DFT results

crystal, symmetry, case, theory, height h above the ideal (unrelaxed) terrace [Å], minimum Pb-Cu distance [Å]
Cu, Fm-3m, "solute Pb on the (111) surface, unreconstructed, with the A step (close-packed, with a square microfacet), on the vicinal (557) surface with terraces 12.4 Å wide, one Pb per 7.6 Å of step, with Pb as an adatom on the terrace, in an fcc hollow", DFT-PBEsol, 2.13, 2.65